Simulation summary

In_5 cluster on α-cristobalite SiO2(101) (2.4 OSiMe3/nm², 2.4 OH/nm²), lowest heaped or upright form; r2SCAN+rVV10 (remark: may include a change of the surface itself; an atom lies within the surface); shortest In-In internuclear distance in the cluster 2.84 angstrom; shortest interatomic distance to O in the surface 2.53 angstrom; overall charge state of the cluster from Bader charge analysis 0.32 e; net spin magnetisation of the cluster by Hirshfeld partitioning 0.9 μB; binding energy of the cluster to the surface, relative to the free cluster in the same frozen geometry (positive if bound) 1.18 eV